Calculated properties

Compound; Symmetry; Case; Method; Result
CdMg₂Te₃; #9; -; r2SCAN+rVV10; "calculated Kane energy of the transition across the least direct gap 12.02 eV; calculated height of the onset of absorption above the band gap 0.04 eV"
spinel trisilicon tetranitride; -; -; r²SCAN; calculated Kane energy of the transition across the least direct gap 0.01 eV
O₈Ta₂Zn₃; #15; gap: G0W0, wavelength: 589, thickness: 500; r²SCAN; calculated Kane energy of the transition across the least direct gap 0.00 eV
MoO₆V₃; #146; gap: HSE06, wavelength: 589, thickness: 50; r2SCAN+U; calculated Kane energy of the transition across the least direct gap 0.00 eV